Simulation summary

non-crystalline InGaZnO4, O atom (bonded to 1 In, 1 Ga and 1 Zn at 1.80 to 2.10 Å), quenched sample no. 3, free of defects / r2SCAN (remark: such values missed their lab check; a learned potential made the glass) / quadrupole coupling C_Q of ¹⁷O 5.50 MHz / field-gradient asymmetry η 0.45
amorphous In-Ga-Zn oxide (In:Ga:Zn = 1:2:1), Zn atom (bonded to 4 O; 3.53 Å from the defect) at an O vacancy (charge 0; the missing O was bonded to 3 Ga; nearest metals Ga at 1.5 Å, Ga at 1.7 Å, Ga at 2.6 Å, Ga at 3.4 Å and Zn at 3.4 Å) / LAK on r2SCAN geometries (remark: such values missed their lab check; a learned potential made the glass) / quadrupole coupling C_Q of ⁶⁷Zn -21.5 MHz
Ruddlesden-Popper-type Ca3Sn2O7, stress-free, space group Cmc21, the ideal Ruddlesden-Popper cell's axes a ≤ b, single domain at 0 K and fixed strain / r2SCAN+rVV10 with PBEsol's Born charges and ε∞ (remark: not checked against measurements) / static permittivity along a 13.7 / static permittivity along b 13.7 / static permittivity along c 13.4
diamond-cubic Ge in Fd-3m, Ag on Ge's site, net spin 0 μB at charge +1 and 1 μB at charge 0 / HSE06 (remark: the spin is unsure; the carrier changes its orbital on the way; such barriers missed their lab check, and real ones can be far lower) / Marcus capture barrier (hole capture at charge 0) 0.01 eV
t-ZrO2:Gd (P42/nmc) with 6.25% Gd on the cation sublattice and 1.56% charge-compensating V_O on the O sublattice, in-plane cell vectors of the polar phase's (111) plane scaled by -2% biaxial strain, own orientation of lowest energy, one special quasi-random Zr30Gd2O63 cell / r2SCAN (remark: not checked against measurements; the tetragonal cell is distorted, and is tetragonal only on average) / mean optical permittivity 4.98
gaseous MoBr3⁺, triplet, cation of: molybdenum tribromide / ωB97X-D3(BJ) / zero-point energy 0.072 eV
clean (110) surface of tungsten, reaction Hf(NMe2)4 → C8H23HfN4* + H* (by C-H scission; Hf(NMe2)4 = tetrakis(dimethylamido)hafnium) at a full inhibitor layer of diethyl sulfide (bound by Et2S → C2H5S* + C2H5*; 2.7 per nm²), less one molecule per cell,, 1.48 nm² surface unit cell / optB88-vdW//r2SCAN+rVV10 (remark: not checked against measurements; an unconfirmed saddle; the inhibitors move aside, over an unknown barrier) / transition-state energy (relative to the separated reactants) -0.48 eV / activation barrier (from the adsorbed state) 0.63 eV / shift of the transition-state energy by the inhibitor (inhibited less uninhibited surface, each at its best site) 2.44 eV
Sr3Au2 in R-3, relaxed using the r2SCAN functional / LAK / mean Fermi velocity 3.83 ×10⁵ m/s
amorphous 3:1:2 indium-gallium-zinc oxide, In atom (bonded to 5 O and 1 H; to 5 O without the defect; 1.90 Å from the defect) at interstitial H (charge -1; as H on metal; nearest metals Zn at 1.8 Å, In at 1.9 Å, In at 2.8 Å, Zn at 3.1 Å and Ga at 3.3 Å) / r2SCAN (remark: such values missed their lab check, which had only other elements; a learned potential made the glass; usually not the lowest form at this charge) / quadrupole coupling C_Q of ¹¹⁵In 250 MHz / field-gradient asymmetry η 0.75
bare monoclinic HfO2(-111), surface Hf atom (bonded to 6 O, and to S of the adsorbate; 1.1 Å below the adsorbate-free surface's top heavy atom) beside intact adsorbed H2S, coverage 0.76 per nm² / r2SCAN+rVV10 (remark: at best metastable, as a reacted form is lower) / shortest bond length Hf-O 2.07 Å / longest bond length Hf-O 2.29 Å / bond length Hf-S (to the adsorbate) 2.80 Å
one molybdenum atom on an unsupported, defect-free monolayer of GaSe, at its final position after adsorption / r2SCAN+rVV10 / Bader charge of Mo 0.35 e / Hirshfeld moment of Mo 5.05 μB / net spin moment 6 μB / shortest Mo-Se distance 2.93 Å
Al-terminated θ-CuAl2(001) under a thin melt-quenched TiN layer, layer with 44 atoms nm⁻², mean of 2 structures, cell cross-section 144 Å² / r2SCAN (remark: not checked against measurements; a learned potential made the layer; so thin a layer can crystallize, which makes the result depend on the cell) / fraction of reflected electrons that keep their in-plane wavevector 0.70 / fraction of electrons reflected into another band 0.36
wurtzite GaN with Mg on 8.33% of the cation sites and Zr on 8.33% of the cation sites, (0001) film at 0% biaxial strain, one quasi-random Ga40Mg4Zr4N48 cell / r2SCAN+rVV10 / density 5.778 g/cm³ / effective polar phonon frequency (perpendicular to c) 541 cm-1 / effective polar phonon frequency (along c) 480 cm-1
TiN(001)/a-SiO2/TiN(001) MIM structure with 1.7 added oxygen atoms per nm², mean line of the regular Si atoms 3 to 5.5 Å from the metal in the amorphous SiO2 in a stack / PBEsol on r2SCAN geometries (remark: one small model of the interface; the frozen core made Si's shifts 12% too large in test molecules) / standard deviation over atoms of the initial-state Si 2p shift 0.28 eV
Ca–Hg pair (neutral atoms, isolated), for the lowest-energy unrestricted determinant found / scalar-relativistic r2SCAN / expectation value of S² (2.2 Å apart) 2.01 / expectation value of S² (2.4 Å apart) 2.01 / expectation value of S² (2.6 Å apart) 0.00 / expectation value of S² (2.8 Å apart) 0.00 / expectation value of S² (3 Å apart) 0.00 / expectation value of S² (3.25 Å apart) 0.00
amorphous In-Zn mixed oxide with a molar In-to-Zn ratio of 1:3, Zn atom (bonded to 4 O; 2.68 Å from the defect) (the higher in coupling of 2 such) at interstitial H (charge +1; as a hydroxyl; nearest metals Zn at 2.5 Å, Zn at 2.5 Å, Zn at 2.5 Å, Zn at 2.6 Å and Zn at 2.7 Å) / LAK on r2SCAN geometries (remark: such values missed their lab check; a learned potential made the glass) / quadrupole coupling C_Q of ⁶⁷Zn 20.3 MHz